Computed values

Q: What does r2SCAN meta-GGA give for an In atom (bonded to 5 O; to 6 O without the defect; 2.36 Å from the defect) at an O vacancy (charge +2; the missing O was bonded to 4 In; nearest metals In at 2.0 Å, In at 2.3 Å, In at 2.3 Å, In at 2.4 Å and Ga at 3.8 Å) in amorphous In-Ga-Zn oxide (In:Ga:Zn = 2:3:1) (remark: not checked against measurements; a learned potential made the glass; includes a lasting rearrangement of the glass; without the cell's charged background, about 0.2 eV higher per unit of positive charge; with the core hole its sign may differ)?
A: The initial-state In 1s core-level shift (CLS) from the mean In binding energy in the defect-free film is 0.13 eV and the initial-state ΔBE(In 1s) vs. the same atom without the defect is -0.02 eV.

Q: What does r2SCAN meta-GGA give for an In atom (with a share of the trapped electrons; neighbours O at 2.10, 2.16, 2.17, 2.23 and 2.36 Å; nearest metal In at 3.21 Å; 2.29 Å from the defect) at an O vacancy (charge 0; the missing O was bonded to 4 In; nearest metals In at 1.7 Å, In at 2.3 Å, In at 2.6 Å, In at 2.7 Å and Ga at 2.9 Å) in amorphous In-Ga-O with In:Ga = 3:1 (remark: not checked against measurements; a learned potential made the glass; it may ionize in a larger cell; with the core hole its sign may differ)?
A: The initial-state In 1s core-level shift (CLS) from the mean In binding energy in the defect-free film is 0.25 eV and the initial-state ΔBE(In 1s) vs. the same atom without the defect is 0.28 eV.

Task: estimate the r2SCAN meta-GGA result for an In atom (bonded to 6 O; 2.75 Å from the defect) at interstitial H (charge +1; as a hydroxyl; nearest metals In at 2.5 Å, In at 2.7 Å, Ga at 2.7 Å, In at 2.7 Å and In at 2.9 Å) in amorphous In-Ga-O with In:Ga = 2:1 (remark: not checked against measurements; a learned potential made the glass; without the cell's charged background, about 0.2 eV higher per unit of positive charge; with the core hole its sign may differ).
Answer: initial-state In 1s core-level shift (CLS) from the mean In binding energy in the defect-free film 0.37 eV and initial-state ΔBE(In 1s) vs. the same atom without the defect 0.36 eV

Task: estimate the r2SCAN meta-GGA result for an In atom (bonded to 5 O; 2.62 Å from the defect) at interstitial H (charge +1; as a hydroxyl; nearest metals In at 2.4 Å, Zn at 2.5 Å, Zn at 2.6 Å, In at 2.6 Å and In at 2.6 Å) in amorphous In-Ga-Zn-O (In:Ga:Zn = 3:1:1) (remark: not checked against measurements; a learned potential made the glass; without the cell's charged background, about 0.2 eV higher per unit of positive charge; with the core hole its sign may differ).
Answer: initial-state In 1s core-level shift (CLS) from the mean In binding energy in the defect-free film 0.15 eV and initial-state ΔBE(In 1s) vs. the same atom without the defect 0.14 eV

Q: What does r2SCAN meta-GGA give for an In atom (bonded to 6 O; 3.16 Å from the defect) at an O vacancy holding two H (charge +2; as one H on metal and a hydroxyl; the missing O was bonded to 3 In; nearest metals In at 2.2 Å, In at 2.3 Å, In at 2.4 Å, In at 3.2 Å and In at 3.2 Å) in glassy In2O3 (remark: not checked against measurements; a learned potential made the glass; without the cell's charged background, about 0.2 eV higher per unit of positive charge; with the core hole its sign may differ)?
A: The initial-state In 1s core-level shift (CLS) from the mean In binding energy in the defect-free film is 0.07 eV and the initial-state ΔBE(In 1s) vs. the same atom without the defect is 0.00 eV.

Q: What does r2SCAN meta-GGA give for an In atom (bonded to 5 O and 1 H; to 6 O without the defect; 2.01 Å from the defect) at an O vacancy holding one H (charge -1; as H on metal; the missing O was bonded to 3 In and 1 Ga; nearest metals Ga at 1.7 Å, In at 2.0 Å, In at 2.4 Å, In at 2.7 Å and In at 2.9 Å) in amorphous In-Ga-O with In:Ga = 1:1 (remark: not checked against measurements; a learned potential made the glass; the structure isn't a minimum in HSE06; it may ionize in a larger cell; metals trap two of the electrons, and in HSE06 such forms are almost never as stable as charge +1; without the cell's charged background, about 0.2 eV higher per unit of positive charge; with the core hole its sign may differ)?
A: The initial-state In 1s core-level shift (CLS) from the mean In binding energy in the defect-free film is 0.23 eV and the initial-state ΔBE(In 1s) vs. the same atom without the defect is 0.51 eV.

Q: What does r2SCAN meta-GGA give for an In atom (bonded to 6 O; 3.72 Å from the defect) at interstitial H (charge -1; as a hydroxyl; nearest metals In at 2.7 Å, Zn at 2.7 Å, Zn at 2.7 Å, Ga at 2.9 Å and Zn at 3.0 Å) in amorphous In-Ga-Zn-O (In:Ga:Zn = 2:1:2) (remark: not checked against measurements; a learned potential made the glass; metals trap two of the electrons, and in HSE06 such forms are almost never as stable as charge +1; includes a lasting rearrangement of the glass; without the cell's charged background, about 0.2 eV higher per unit of positive charge; with the core hole its sign may differ)?
A: The initial-state In 1s core-level shift (CLS) from the mean In binding energy in the defect-free film is -0.11 eV and the initial-state ΔBE(In 1s) vs. the same atom without the defect is -0.17 eV.

Task: estimate the r2SCAN meta-GGA result for an In atom (bonded to 5 O; 3.09 Å from the defect) at interstitial H (charge +1; as a hydroxyl; nearest metals Zn at 2.5 Å, Zn at 2.5 Å, In at 2.7 Å, In at 2.7 Å and In at 2.8 Å) in amorphous In-Zn oxide (In:Zn = 5:1) (remark: not checked against measurements; a learned potential made the glass; without the cell's charged background, about 0.2 eV higher per unit of positive charge; with the core hole its sign may differ).
Answer: initial-state In 1s core-level shift (CLS) from the mean In binding energy in the defect-free film 0.22 eV and initial-state ΔBE(In 1s) vs. the same atom without the defect -0.06 eV

Q: What does r2SCAN meta-GGA give for an In atom (bonded to 6 O; 3.01 Å from the defect) at interstitial H (charge +1; as a hydroxyl; nearest metals Zn at 2.3 Å, Zn at 2.5 Å, Ga at 2.7 Å, Ga at 3.0 Å and In at 3.0 Å) in InGaZnO4 (amorphous, quench rate = 270 K/ps) (remark: not checked against measurements; a learned potential made the glass; without the cell's charged background, about 0.2 eV higher per unit of positive charge; with the core hole its sign may differ)?
A: The initial-state In 1s core-level shift (CLS) from the mean In binding energy in the defect-free film is 0.29 eV and the initial-state ΔBE(In 1s) vs. the same atom without the defect is 0.16 eV.

Task: estimate the r2SCAN meta-GGA result for an In atom (bonded to 5 O; 2.68 Å from the defect) at an O vacancy with one H 4.4 Å away (charge -1; as H on metal; the missing O was bonded to 3 In; the metals nearest to the vacant site are In at 1.5 Å, In at 2.2 Å, Ga at 2.5 Å, In at 2.7 Å and In at 3.5 Å) in amorphous In-Ga-Zn-O (In:Ga:Zn = 3:1:2) (remark: not checked against measurements; a learned potential made the glass; it may ionize in a larger cell; metals trap two of the electrons, and in HSE06 such forms are almost never as stable as charge +1; includes a lasting rearrangement of the glass; without the cell's charged background, about 0.2 eV higher per unit of positive charge; with the core hole its sign may differ).
Answer: initial-state In 1s core-level shift (CLS) from the mean In binding energy in the defect-free film -0.23 eV and initial-state ΔBE(In 1s) vs. the same atom without the defect -0.16 eV

Task: estimate the r2SCAN meta-GGA result for an In atom (bonded to 6 O; to 7 O without the defect; 2.59 Å from the defect) at interstitial H (charge -1; as a hydroxyl; nearest metals In at 2.5 Å, In at 2.6 Å, In at 2.6 Å, Ga at 2.7 Å and Zn at 3.0 Å) in amorphous In-Ga-Zn oxide (In:Ga:Zn = 5:1:3) (remark: not checked against measurements; a learned potential made the glass; it may ionize in a larger cell; metals trap two of the electrons, and in HSE06 such forms are almost never as stable as charge +1; without the cell's charged background, about 0.2 eV higher per unit of positive charge; with the core hole its sign may differ).
Answer: initial-state In 1s core-level shift (CLS) from the mean In binding energy in the defect-free film 0.23 eV and initial-state ΔBE(In 1s) vs. the same atom without the defect 0.14 eV

Q: What does r2SCAN meta-GGA give for an In atom (bonded to 5 O and 1 H; to 6 O without the defect; 1.96 Å from the defect) at an O vacancy holding one H (charge -1; as H on metal; the missing O was bonded to 2 In and 2 Zn; nearest metals Zn at 1.9 Å, In at 2.1 Å, In at 2.3 Å, Zn at 2.7 Å and Zn at 3.2 Å) in amorphous In-Zn-O with In:Zn = 1:2 (remark: not checked against measurements; a learned potential made the glass; it may ionize in a larger cell; metals trap two of the electrons, and in HSE06 such forms are almost never as stable as charge +1; without the cell's charged background, about 0.2 eV higher per unit of positive charge; with the core hole its sign may differ)?
A: The initial-state In 1s core-level shift (CLS) from the mean In binding energy in the defect-free film is 0.55 eV and the initial-state ΔBE(In 1s) vs. the same atom without the defect is 0.34 eV.

Q: What does r2SCAN meta-GGA give for an In atom (bonded to 5 O; 3.63 Å from the defect) at an O vacancy (charge +2; the missing O was bonded to 4 In; nearest metals In at 2.2 Å, In at 2.3 Å, In at 2.4 Å, In at 2.8 Å and Zn at 3.2 Å) in amorphous In-Zn-O with In:Zn = 1:1 (remark: not checked against measurements; a learned potential made the glass; without the cell's charged background, about 0.2 eV higher per unit of positive charge; with the core hole its sign may differ)?
A: The initial-state In 1s core-level shift (CLS) from the mean In binding energy in the defect-free film is -0.09 eV and the initial-state ΔBE(In 1s) vs. the same atom without the defect is 0.13 eV.

Q: What does r2SCAN meta-GGA give for an In atom (bonded to 5 O; 2.66 Å from the defect) at interstitial H (charge -1; as a hydroxyl; nearest metals Ga at 2.4 Å, In at 2.7 Å, In at 2.7 Å, In at 2.9 Å and In at 3.1 Å) in amorphous In-Ga-Zn oxide (In:Ga:Zn = 4:1:1) (remark: not checked against measurements; a learned potential made the glass; metals trap two of the electrons, and in HSE06 such forms are almost never as stable as charge +1; includes a lasting rearrangement of the glass; without the cell's charged background, about 0.2 eV higher per unit of positive charge; with the core hole its sign may differ)?
A: The initial-state In 1s core-level shift (CLS) from the mean In binding energy in the defect-free film is 0.19 eV and the initial-state ΔBE(In 1s) vs. the same atom without the defect is 0.05 eV.